With r²SCAN, we obtain for Hf2Fe2Al [Cmmm] a principal EFG component V$_{zz}$ at the Al site of -2.53 ×10²¹ V/m², an EFG asymmetry parameter η at the Al site of 0.01, a modulus of the aluminum nuclear quadrupole coupling e²Qq/h of 8.96 MHz and a highest NQR transition frequency for Al of 2.69 MHz.
Calculations on Sc$_4$AgInAl$_2$ [R$\bar{3}$m] with r²SCAN yield a CIELAB lightness L* of 77, a CIELAB a* of 1, a b* value of 5 and a C*$_{ab}$ of 5.
Calculations on RbGaCr$_2$O$_8$ [C2/m] with r²SCAN yield a mean Bader charge on rubidium atoms of 0.91 e, a mean Bader charge on gallium atoms of 2.10 e, a mean Bader charge on chromium atoms of 2.22 e and a mean Bader charge on oxygen atoms of -0.93 e.
Calculations on BaRhGa3 [Imma] with r²SCAN yield an ε″ (interband, 0.5 eV) of 22, an ε″ (interband, 0.75 eV) of 27, an ε″ (interband, 1 eV) of 28, an ε″ (interband, 1.25 eV) of 25, an ε″ (interband, 1.5 eV) of 24 and an ε″ (interband, 2 eV) of 27.
With r²SCAN+rVV10, we obtain for LaBiTe [P4/nmm] a nearest-neighbour spacing d(Bi–Bi) of 3.17 angstrom and a minimum lanthanum–tellurium bond distance d$_{min}$ of 3.28 angstrom.
Calculations on Na$_3$Ho$_2$ScSe$_6$ [C2/m] with r²SCAN+rVV10 yield a b-axis electron effective mass of 0.50 m_e, an electron m* at 7° relative to the a axis of 0.55 m_e and a m$_e$* at 7° from the ab-plane normal of 0.86 m_e.
With r²SCAN+rVV10 shifted to the HSE06 gap, we obtain for beta-Hg(IO$_3$)$_2$ an absorption threshold for vertical transitions at α = 1 μm⁻¹ of 4.52 eV, a calculated offset of the absorption onset above the band gap of 0.24 eV, an absorption threshold for vertical transitions at α = 10 μm⁻¹ of 4.74 eV, a direct absorption coefficient at 589 nm of 0.00 per μm and a limiting efficiency of a 0.5-micrometre-thick solar cell based on the direct absorption spectrum of 0.0 %.
Calculations on Zr$_6$CoBi$_2$ [P$\bar{6}$2m] with r²SCAN yield a 6p-projected electron count per Bi site in the occupied bands of 3.6 and a barycentre of the filled part of the Bi 6p band referenced to the Fermi energy of -3.51 eV.